Calculated properties

Task: estimate the revPBE result for the (11-20) surface of YNbN2S (space group P-6m2) (7.3 Å film).
Answer: ionization energy 5.4 eV

Q: What does r²SCAN give for K2ReI4Cl2 (space group I4/mmm) (remark: doubtful: it includes the strain energy of another functional's geometry)?
A: The energy of mixing from K2ReI6 and K2ReCl6 in the Fm-3m structure is 10.08 meV/atom.

Task: estimate the LDA result for the Pt-Cu compound PtCu2 (space group I4/mmm).
Answer: density of states within about 0.2 eV of the Fermi level 0.368 states/eV per atom and mean Fermi velocity 7.990 10⁵ m/s

Task: estimate the PBE+D3(BJ) result for a neutral H interstitial in cubic K2SiF6 (space group Fm-3m) (36-atom cell).
Answer: net spin moment of the cell 1 μB and largest spin moment on one atom 0.755 μB

Q: What does SevenNet-l3i5 (machine-learned potential) give for a neutral H interstitial in Al2Cu (space group P-3m1) (under +2% of biaxial strain in the (0001) plane ({111} on the underlying cubic axes), 27-atom cell, Al-rich)?
A: The formation energy is 0.6 eV.

Q: What does PBE give for rock-salt cesium chloride (001) (space group Fm-3m) (10.6 Å thin film)?
A: The ionization energy is 5.8 eV.
Experimentally, CsCl (Pm-3m) has an ionisation energy of 7.71 eV (photoelectric threshold).

Task: estimate the PBEsol result for AlIn3Ga2As6 (aluminum indium gallium arsenide) (space group P1).
Answer: energy of mixing from In2GaAs3 and Al2GaAs3 in the Cc structure 5.187 meV/atom

Task: estimate the vdW-DF-cx result for fcc cobalt (001) (19.3 Å thin film).
Answer: magnetic moment 1.6 μB per atom